Simulation summary

crystal	symmetry	theory	remark	formation energy [eV per atom]	experiment
zinc-blende GaP	F-43m	HSE06	doubtful: it includes the strain energy of another functional's geometry	-0.51	formation enthalpy = -100.4 kJ/mol (zincblende, 298.15 K)